K3Ce2ScS6 (space group C2/m) by r2SCAN+rVV10 -> μ0M 0.074 T
LiTl2MnCl6 (space group P-3m1) by r2SCAN+U+rVV10 -> μ0M 0.20 T, spin polarisation at the Fermi level 100 %
Ba4Y2Cu6NiO15 (space group Cm) by r2SCAN+U -> μ0M 0.007 T, spin polarisation at the Fermi level -3 %
Ba2PdScO6 (space group Fm-3m) by DFT (r2SCAN) -> μ0M 0.086 T, spin polarisation at the Fermi level -98 %
Rb2PaNp3O12 (space group P-1) by r2SCAN+U -> μ0M 0.066 T
Rb4NaPu3O12 (space group Im-3m) by DFT (r2SCAN) -> μ0M 0.11 T
SrCrNiAs2 (space group I-4m2) by DFT (r2SCAN) -> μ0M 0.24 T, spin polarisation at the Fermi level 98 %
FeRh3Ga2 (space group P4/mmm) by DFT (r2SCAN) -> μ0M 0.63 T, spin polarisation at the Fermi level -48 %
Na2MnNpCl8 (space group P2/m) by r2SCAN+U+rVV10 -> μ0M 0.30 T
Mn3Ni9Ga4 (space group Pm-3m) by DFT (r2SCAN) -> μ0M 0.94 T, spin polarisation at the Fermi level -39 %
K3Ra2AmO6 (space group C2/m) by DFT (r2SCAN) -> μ0M 0.19 T
CrMnAs2 (space group P-3m1) by DFT (r2SCAN) -> μ0M 1.16 T, spin polarisation at the Fermi level 55 %
Zr2TiInC (space group P4/mmm) by DFT (r2SCAN) -> μ0M 0.12 T, spin polarisation at the Fermi level 0.0 %
V5Cr4Rh (space group P4/mmm) by DFT (r2SCAN) -> μ0M 0.11 T, spin polarisation at the Fermi level -70 %
MgCo4P12O36 (space group P1) by r2SCAN+U -> μ0M 0.27 T, spin polarisation at the Fermi level -100 %
BaNi2In (space group Cmcm) by DFT (r2SCAN) -> μ0M 0.085 T, spin polarisation at the Fermi level 10 %
AcPtSnO6 (space group P-31c) by DFT (r2SCAN) -> μ0M 0.088 T, spin polarisation at the Fermi level -100 %
La2IrPd3As4 (space group P-4m2) by DFT (r2SCAN) -> μ0M 0.019 T, spin polarisation at the Fermi level 9 %
blue vitriol (CuSO4·5H2O) by r2SCAN+U+rVV10 -> μ0M 0.067 T
HfTi3Zn8 (space group P3m1) by DFT (r2SCAN) -> μ0M 0.34 T, spin polarisation at the Fermi level -2 %
EuNiIO6 (space group P312) by DFT (r2SCAN) -> μ0M 0.81 T, spin polarisation at the Fermi level 100 %
La6Zn2C (space group P21/c) by DFT (r2SCAN) -> μ0M 0.015 T, spin polarisation at the Fermi level -3 %
Ra2EuB6O12 (space group R-3) by DFT (r2SCAN) -> μ0M 0.28 T, spin polarisation at the Fermi level 84 %
K3Zn2O4 (space group C2/c) by DFT (r2SCAN) -> μ0M 0.080 T, spin polarisation at the Fermi level -99 %